Simulation summary

* Ti3SiO8 (P2/m), neutral Ti vacancy (site 1 of 2), 48-atom cell: LC-ωPBE net spin magnetization integrated over the cell 4 μB, largest atomic spin magnetic moment 0.799 μB
* AlGaSSe2 (Cc), neutral vacancy on the aluminum sublattice (VAl), 30-atom simulation cell: MS1 net spin magnetization integrated over the cell 1 μB, largest atomic spin magnetic moment 0.326 μB
* bridgmanite (MgSiO3) (Pnma), As substituting for O (4-fold site), 1 in 24: LDA net spin magnetization integrated over the cell 1 μB, largest atomic spin magnetic moment 0.346 μB
* GaO4ScZn (R3m), phosphorus atom occupying an oxygen lattice site (PO) (next to 3 Sc and 1 Zn), on 1 of 16 sublattice sites: r²SCAN net spin magnetization integrated over the cell 0.999 μB, largest atomic spin magnetic moment 0.347 μB